First-principles data

Calculations on KNiO₂ (Pmmn) with r2SCAN+rVV10 yield a maximum magnetic moment on an individual atom of 1.72 μB and a saturation magnetic polarisation J_s of 0.00 T.

With DFT-r2SCAN, we obtain for Sc3TiFe2Si4 (Cm) a maximum magnetic moment on an individual atom of 1.84 μB, a saturation magnetic polarisation J_s of 0.00 T and an absolute value of the spin polarization at E_F of 0.0 %.